DFT results

rev-vdW-DF2 gives CH3CH2CHC on Rh(211) a nearest surface Rh distance from adsorbate C of 2.00 Å and a maximum C–C bond distance in the adsorbate of 1.53 Å.